MACE-MPA-0 (machine-learned potential) run on LiTlGe (space group P6₃mc, no. 186) finished: bulk modulus B0 = 31 GPa